formula	system	theory	remark	Si 2p core-level binding-energy shift ΔEB from the average peak position inside the pristine silicon [eV]	Si 2p binding energy shift due to initial-state effects, relative to the line averaged over the silicon interior before the defect is introduced [eV]	Si 2p BE shift due to core-hole screening, relative to the mean line inside the Si in the absence of the defect [eV]
SiO2 on Si(001) (model 2)	Si atom (bonded to 1 O at 1.61 Å, 1 H at 1.67 Å and 2 Si at 2.36 to 2.46 Å; bonded to the added H; 0.1 Å into the Si from the interface) at interstitial H (charge +1; 0.2 Å into the Si from the interface) in a stack	PBEsol ΔSCF on HSE06 geometries	atoms' shifts narrowly missed their lab check; one small model of the interface; includes a wider rearrangement of the stack; atoms move off their sites; the frozen core made Si's shifts 12% too large in test molecules	2.10	1.88	0.22